Calculated properties

PBEsol predicts that Al$_{4}$PAsSb$_{2}$ (I$\bar{4}$2m) has a cell volume per atom of 25 Å^3/atom.

HSE06 gives LiYRhSb (F-43m) a cell volume per atom of 18 Å^3/atom.